Computed values

compound, space group, case, method, result, measured
FeAs2P2, C2221, -, GGA-PBE, ρ 5.53 g/cm^3; decomposition energy (negative if stable) 160 meV per atom; E_coh 3.74 eV/atom, -
La6ThIn, "Fm-3m, cubic", -, r2SCAN+rVV10, ρ 7.47 g/cm^3; decomposition energy (negative if stable) 57 meV per atom; E_coh 4.44 eV/atom; density of states at the Fermi level 1.09 per eV per atom, -
Bi2PtTe2Se3, "P-3m1, trigonal", -, r2SCAN+D4, ρ 8.13 g/cm^3; decomposition energy (negative if stable) 13 meV per atom; density of states at the Fermi level 0.00 per eV per atom, -
Al2VO4(PO4), "P1, triclinic", -, GGA-PBEsol, ρ 2.41 g/cm^3, -
AuCu3-type ThIn3, -, -, r²SCAN, ρ 9.08 g/cm^3; decomposition energy (negative if stable) -116 meV per atom; E_coh 3.74 eV/atom; density of states at the Fermi level 0.57 per eV per atom, "density = 9.25 g/cm³ (L12, 298 K, X-ray powder diffraction)"
TiCo2Rh, P4/mmm, no spin, r²SCAN, ρ 9.21 g/cm^3; E_coh 5.14 eV/atom; density of states at the Fermi level 0.975 per eV per atom, -
Li2CuGe, Fm-3m, -, r²SCAN, ρ 4.75 g/cm^3; decomposition energy (negative if stable) 205 meV per atom; E_coh 2.85 eV/atom; density of states at the Fermi level 0.28 per eV per atom, -
Hg2CdCl2F4, P-3m1, -, r2SCAN+D4, ρ 5.90 g/cm^3; decomposition energy (negative if stable) 111 meV per atom, -
SrCdZnO3, "Cmcm, orthorhombic", -, r²SCAN, ρ 5.48 g/cm^3; decomposition energy (negative if stable) 120 meV per atom; E_coh 3.99 eV/atom, -
TiCrRh2, "Fm-3m, cubic", -, r²SCAN, ρ 8.84 g/cm^3; decomposition energy (negative if stable) 81 meV per atom; E_coh 5.27 eV/atom; density of states at the Fermi level 0.48 per eV per atom, -
CaMoO3, Imma, -, r²SCAN, ρ 5.11 g/cm^3; decomposition energy (negative if stable) 56 meV per atom; E_coh 5.84 eV/atom; density of states at the Fermi level 0.32 per eV per atom, "CaMoO3 (perovskite type, Pnma): density = 5.171 g/cm³ (X-ray cell volume)"
potassium tetrachloroiodate, "I4/mcm, tetragonal", -, r2SCAN+rVV10, ρ 2.78 g/cm^3; decomposition energy (negative if stable) -55 meV per atom; E_coh 2.32 eV/atom, -